Computed values

compound  symmetry  case  functional  result
PbCuAsS4  I-4  I-4 order with 33% unlike pairs  PBEsol+DMFT  maximum PM-phase persistent d-shell moment 0.048 μ_B; highest instantaneous on-site magnetic moment of the d electrons 0.498 μ_B; m*/m_band 1.023
Ru3Ni2Cu  P4mm  -  PBEsol+DMFT  maximum PM-phase persistent d-shell moment 0.265 μ_B; highest instantaneous on-site magnetic moment of the d electrons 1.591 μ_B; m*/m_band 1.430
Al5PdCo4  P4/mmm, tetragonal  -  PBEsol+DMFT  maximum PM-phase persistent d-shell moment 0.153 μ_B; highest instantaneous on-site magnetic moment of the d electrons 1.321 μ_B; m*/m_band 1.313
CuMnTi4  P4/mmm, tetragonal  -  PBEsol+DMFT  maximum PM-phase persistent d-shell moment 0.437 μ_B; highest instantaneous on-site magnetic moment of the d electrons 1.872 μ_B; m*/m_band 1.296
NbCrO3  R-3, rhombohedral  -  PBEsol+DMFT  maximum PM-phase persistent d-shell moment 2.656 μ_B; highest instantaneous on-site magnetic moment of the d electrons 2.877 μ_B
ZrTiNbSb  I4/mmm  -  PBEsol+DMFT  maximum PM-phase persistent d-shell moment 0.133 μ_B; highest instantaneous on-site magnetic moment of the d electrons 1.732 μ_B; m*/m_band 1.120
PtRh5Fe2  I4/mmm, tetragonal  +1.5% biaxial strain in the (001) plane  PBEsol+DMFT  maximum PM-phase persistent d-shell moment 2.690 μ_B; highest instantaneous on-site magnetic moment of the d electrons 2.917 μ_B
CoAl2  I4/mmm  -  PBEsol+DMFT  maximum PM-phase persistent d-shell moment 0.253 μ_B; highest instantaneous on-site magnetic moment of the d electrons 1.331 μ_B; m*/m_band 1.466
Al4Cr3  I4/mmm, tetragonal  -2.4% biaxial strain in the (001) plane, other dimensions held  PBEsol+DMFT  maximum PM-phase persistent d-shell moment 1.724 μ_B; highest instantaneous on-site magnetic moment of the d electrons 2.500 μ_B
VZr2Hf3N6  P3m1, trigonal  -  PBEsol+DMFT  maximum PM-phase persistent d-shell moment 0.822 μ_B; highest instantaneous on-site magnetic moment of the d electrons 1.894 μ_B; m*/m_band 1.404
VTe2  R3m  at 1.5 GPa  PBEsol+DMFT  maximum PM-phase persistent d-shell moment 0.734 μ_B; highest instantaneous on-site magnetic moment of the d electrons 2.007 μ_B; m*/m_band 1.722
A15 Nb  -  -  PBEsol+DMFT  maximum PM-phase persistent d-shell moment 0.192 μ_B; highest instantaneous on-site magnetic moment of the d electrons 1.762 μ_B; m*/m_band 1.131
1T-PdSe2  P-3m1, trigonal  +3.6% shear strain between [0001] and [1-100]  PBEsol+DMFT  maximum PM-phase persistent d-shell moment 0.044 μ_B; highest instantaneous on-site magnetic moment of the d electrons 0.959 μ_B; m*/m_band 1.036
AlCo2Mn  P4/mmm, tetragonal  -  PBEsol+DMFT  maximum PM-phase persistent d-shell moment 3.275 μ_B; highest instantaneous on-site magnetic moment of the d electrons 3.489 μ_B
Co6BGe2  P-62m, hexagonal  -  PBEsol+DMFT  maximum PM-phase persistent d-shell moment 0.479 μ_B; highest instantaneous on-site magnetic moment of the d electrons 1.475 μ_B; m*/m_band 1.806
FeMnNbSc  P42/mmc, tetragonal  -  PBEsol+DMFT  maximum PM-phase persistent d-shell moment 0.627 μ_B; highest instantaneous on-site magnetic moment of the d electrons 1.966 μ_B; m*/m_band 1.516
cubic perovskite FeSrO3  Pm-3m, cubic  +2% biaxial strain in the (111) plane, other dimensions held  PBEsol+DMFT  maximum PM-phase persistent d-shell moment 3.762 μ_B; highest instantaneous on-site magnetic moment of the d electrons 3.922 μ_B
Rh2CoSe2S2  Imma, orthorhombic  -  PBEsol+DMFT  maximum PM-phase persistent d-shell moment 0.619 μ_B; highest instantaneous on-site magnetic moment of the d electrons 1.593 μ_B; m*/m_band 1.548
Hf3Cr2C4N  R3m  -  PBEsol+DMFT  maximum PM-phase persistent d-shell moment 1.197 μ_B; highest instantaneous on-site magnetic moment of the d electrons 2.198 μ_B; m*/m_band 2.676
Pt9CrTi2  P4/mmm, tetragonal  -  PBEsol+DMFT  maximum PM-phase persistent d-shell moment 3.855 μ_B; highest instantaneous on-site magnetic moment of the d electrons 4.021 μ_B
MoTiVS6  P3m1, trigonal  -  PBEsol+DMFT  maximum PM-phase persistent d-shell moment 0.516 μ_B; highest instantaneous on-site magnetic moment of the d electrons 1.823 μ_B; m*/m_band 1.478
FeB4  Pnnm, orthorhombic  -  PBEsol+DMFT  maximum PM-phase persistent d-shell moment 0.162 μ_B; highest instantaneous on-site magnetic moment of the d electrons 1.597 μ_B; m*/m_band 1.173
GaMn6Ge  P-6m2, hexagonal  -  PBEsol+DMFT  maximum PM-phase persistent d-shell moment 3.188 μ_B; highest instantaneous on-site magnetic moment of the d electrons 3.439 μ_B
FePtCo4  Pmm2, orthorhombic  -  PBEsol+DMFT  maximum PM-phase persistent d-shell moment 2.074 μ_B; highest instantaneous on-site magnetic moment of the d electrons 2.527 μ_B
Hf2MoSnTe6S2  P2/m  -  PBEsol+DMFT  maximum PM-phase persistent d-shell moment 1.953 μ_B; highest instantaneous on-site magnetic moment of the d electrons 2.477 μ_B
MoSn2S4Se2  C2/m  -1% biaxial strain in the (001) plane  PBEsol+DMFT  maximum PM-phase persistent d-shell moment 1.318 μ_B; highest instantaneous on-site magnetic moment of the d electrons 2.139 μ_B
V2S3  R-3c, rhombohedral  -  PBEsol+DMFT  maximum PM-phase persistent d-shell moment 0.918 μ_B; highest instantaneous on-site magnetic moment of the d electrons 2.024 μ_B; m*/m_band 2.276
CdZnCo2La2  P-3m1, trigonal  -  PBEsol+DMFT  maximum PM-phase persistent d-shell moment 0.549 μ_B; highest instantaneous on-site magnetic moment of the d electrons 1.492 μ_B; m*/m_band 1.515
Nb6GeSb  Pm-3, cubic  -  PBEsol+DMFT  maximum PM-phase persistent d-shell moment 0.129 μ_B; highest instantaneous on-site magnetic moment of the d electrons 1.736 μ_B; m*/m_band 1.115
Sc8Mn3SnN2  Amm2  on the lattice of Sc8SnGe3N2  PBEsol+DMFT  maximum PM-phase persistent d-shell moment 3.509 μ_B; highest instantaneous on-site magnetic moment of the d electrons 3.641 μ_B
Ni3Pt2Co2  C2/m, monoclinic  +1.6% uniaxial strain along [010]  PBEsol+DMFT  maximum PM-phase persistent d-shell moment 1.203 μ_B; highest instantaneous on-site magnetic moment of the d electrons 1.757 μ_B; m*/m_band 2.415
Ni2Co3RuSi4  P2/m  -  PBEsol+DMFT  maximum PM-phase persistent d-shell moment 0.127 μ_B; highest instantaneous on-site magnetic moment of the d electrons 1.417 μ_B; m*/m_band 1.334